Computed values

Calculations on the gas-phase reaction Ru(chd)(CO)3 → Ru(CO)3 + chd (chd: 1,3-cyclohexadiene) with r²SCAN+rVV10//PBE0-D3(BJ) (remark: not checked against measurements) yield a 298 K enthalpy of reaction of 279.6 kJ mol⁻¹.
Calculations on the aqueous cleavage of the Ta-O bond of TaO(OH)2-OTaO(OH)2 (a cluster model of Ta2O5) by HF with H3O⁺ (3 further explicit waters, etchant at 1 mol/L, its parts already together, a path on which the metal first binds the new group) with PBE0-D3(BJ)/SMD//B3LYP-D4 (remark: this method missed its lab check; the metal has fewer neighbors than in many solids, so may react far more easily than its film; the metal may hold too few waters; ωB97M-V's barriers on metals are below measured ones; forms with a further bridge, which can be much lower, were left out) yield a ΔG‡ at 25 °C (maximum rise in G from the reactants or any prior minimum) of 64.9 kJ mol⁻¹ and a log10 of the per-bond transition state theory rate in s⁻¹ at 25 °C with 1 M preformed etchant complex of 1.4.
With HSE06-D3(BJ)//r²SCAN+rVV10 with a ωB97M-V cluster correction, we obtain for the reaction O-H* + SiH3(NSi2H6) → O-SiH2(NSi2H6)* + H2 (first ligand exchange) on OH-terminated α-cristobalite SiO₂(101) with 4.9 OH nm⁻² as single silanols (cell area 1.63 nm²) (remark: not checked against measurements) an E(pre-reaction complex) − E(surface) − E(gas-phase reactant) of -0.65 eV, an overall reaction energy ΔE (isolated reactants → isolated products) of -1.56 eV and a reaction energy ΔEr before product desorption, referenced to the separated reactants of -1.44 eV.
Calculations on the bcc W(110)–bcc Mo(110)–bcc W(110) double-interface system with 7 Mo planes (layers bottom-up, max. strain 0.4%, close-packed directions parallel) with LAK + Landauer transport (remark: the same calculation in r2SCAN missed its lab check on sharp joins of pure metals; an idealized interface; may not be converged) yield an ASR (area-specific resistance) of 0.184 fΩ m², an average probability of electron reflection of 11.4 % and a Landauer conductance divided by cross-sectional area of 0.6223 ×10¹⁵ S/m².
Calculations on aqueous Al-N scission with HBr as the etching species (Al(OH)₂(H₂O)-NHAl(OH)₂(H₂O) cluster for AlN) (explicit solvation by 3 extra waters, 1 molar etchant in preassociated form, direct channel, not via an adduct) with r²SCAN-D4/SMD//B3LYP-D4 (remark: this method missed its lab check; includes the metal's uptake of water; the metal may hold too few waters; forms with a further bridge, which can be much lower, were left out) yield a Gibbs free energy of the reactant complex relative to the separated reactants at 25 °C of -37.3 kJ mol⁻¹, a ΔG(separated reactants → TS, 25 °C) for concerted Al–Br formation and Al–N cleavage of 31.9 kJ mol⁻¹ and a Gibbs free energy change from the separated reactants to the product complex at 25 °C of -56.5 kJ mol⁻¹.
With PBE0-D3(BJ), we obtain for the gas-phase reaction Sn(OEt)4 → Sn(OEt)3 + OEt (remark: not checked against measurements) a BDE_298 of 290.6 kJ mol⁻¹ and a molar reaction entropy Δ_rS_m at 298 K and 1 bar of 218 J/(mol K).
Calculations on a Si atom (bonded to 1 H at 1.48 Å and 3 Si at 2.35 to 2.36 Å; 1.0 Å into the Si from the interface) in a stack of SiO2 on Si(001) under 1.5% biaxial tension with hybrid DFT (HSE06) (remark: one small model of the interface) yield a ground-state Si partial charge from intrinsic atomic orbitals of 0.00 e.
With r²SCAN+rVV10, we obtain for the reaction GeH4(g) + Cl* → H* + GeH3Cl(g) (exchange with a surface group; the two bonds swap partners) at a surface Si atom on Cl-covered Si(001)-2×1, with one Ge atom just under the site (2.36 nm² cell) a zero-point correction to Ea from the adsorbed state of 0.00 eV, a zero-point vibrational contribution to the energy of the activated complex, relative to the separated reactants of 0.02 eV, a zero-point correction to E_ads before reaction of 0.02 eV and a ZPE(separated products) − ZPE(separated reactants) of 0.03 eV.
Calculations on the first transition state in the aqueous cleavage of the Si-N bond of SiH2(NH2)-NHSiH3 (a cluster model of hydrogen-rich nitride or polysilazane) by HF2⁻ (3 further explicit waters, etchant at 1 mol/L, associative path; at this point: Si-F forms) with ωB97M-V/SMD//B3LYP-D4 yield a Wiberg bond index of the Si–N bond to the leaving group of 0.88, a q_IAO(central Si) of 1.25 e, an IAO partial charge of the leaving nitrogen atom of -1.17 e and a bond order (Wiberg) of the nascent Si–F bond of 0.11.
Calculations on Ca-Si co-doped wurtzite AlN with 8.33% Ca and 8.33% Si on the cation sites ((0001) film, εxx = εyy = +3%, single SQS cell (Al₄₀Ca₄Si₄N₄₈)) with r²SCAN+rVV10 yield a mass density of 3.137 g/cm³, an effective frequency of polar phonons polarized perpendicular to c of 582 cm⁻¹ and an effective IR-active phonon frequency for E ∥ c of 550 cm⁻¹.
Calculations on a free-standing (100) film of 3 cation layers cut from β (C2/m) Ga2O3 (indexed on a 12.2 × 3.0 × 5.8 Å cell, bare) with HSE06 on r²SCAN+rVV10 geometries (remark: this method missed its lab check; the k-mesh can miss a band edge) yield an ionization energy from the bulk VBM at the surface with the higher vacuum level of 10.27 eV and an E_vac − E_VBM(bulk) on the side with the lower vacuum level of 8.07 eV.
Calculations on substitutional W on the Ru site at the (111) intrinsic stacking fault in ruthenium metal in Fm3̄m (with respect to the same site in the bulk) with RPBE on rescaled r²SCAN geometries (VASP) (remark: not checked against measurements) yield a site energy at 1.1 Å from the fault center (hexagonal stacking) of 0.032 eV, an E_seg (cubic stacking, 3.2 Å from the fault midplane) of 0.024 eV and an E_seg (cubic stacking, 5.4 Å from the fault midplane) of -0.011 eV.
Calculations on a substitutional As impurity at the Al site (AsAl) in sapphire (aluminium oxide) (1×10²⁰ cm⁻³ of defects in the +2 charge state, neglecting phonon-carrier scattering) with r²SCAN + T-matrix and Boltzmann transport (remark: this method missed its lab check on dopants that give free carriers; the defect's scattering is probably a little low) yield a mode-averaged phonon-defect scattering rate at 2 THz with only the interatomic force constants (IFCs) perturbed of 0.11 ns⁻¹, a mode-averaged phonon-defect scattering rate at 3 THz with only the interatomic force constants (IFCs) perturbed of 0.59 ns⁻¹, a mode-averaged phonon-defect scattering rate at 4 THz with only the interatomic force constants (IFCs) perturbed of 2.1 ns⁻¹, a mode-averaged phonon-defect scattering rate at 6 THz with only the interatomic force constants (IFCs) perturbed of 19 ns⁻¹, a mode-averaged phonon-defect scattering rate at 8 THz with only the interatomic force constants (IFCs) perturbed of 64 ns⁻¹ and a mode-averaged phonon-defect scattering rate at 12 THz with only the interatomic force constants (IFCs) perturbed of 120 ns⁻¹.
Calculations on the reaction BiBr₂(g) + e⁻ → BiBr⁺(g) + Br⁻(g) + e⁻ with PBE0-D3(BJ)//ωB97X-D3(BJ) (remark: not checked against measurements) yield a 0 K thermochemical limit for the reaction of 7.12 eV.
Calculations on a Zn atom (neighbours O at 1.92, 2.13 and 2.14 Å; H at 1.64 Å; nearest metal In at 2.95 Å; 1.64 Å from the defect) at an O vacancy holding one H (charge +1; as H on metal; the missing O was bonded to 1 In, 1 Ga and 2 Zn; nearest metals Zn at 1.8 Å, In at 2.2 Å, Zn at 2.3 Å, Zn at 3.0 Å and Ga at 3.1 Å) in a-InGaZnO₄ model prepared by cooling at 3 K/ps with r²SCAN ΔSCF (remark: not checked against measurements; a learned potential made the glass; without the cell's charged background, about 0.2 eV higher per unit of positive charge) yield a Zn 2p core-level binding energy shift relative to the Zn average in the defect-free film of 0.31 eV.
With RPBE ΔSCF on r²SCAN+rVV10 geometries, we obtain for an F atom (in C4F3; bonded to C; one of 3 alike) of reacted hexafluorobutadiene (split into C4F3 (on Si and Ti) and 3 × F (on Ti)) on bare (001) surface of C54-TiSi₂ (coverage 0.64 × 10¹⁴ cm⁻²) (remark: not checked against measurements; the thin slab distorts; the surface is metastable, as it has a lower form; other products may be lower) a F 1s binding energy plus the adsorbate-free surface's work function, minus the 1s binding energy of F bonded to C in gaseous C₄F₆ at 1.31 Å from its heavy neighbor of -4.76 eV.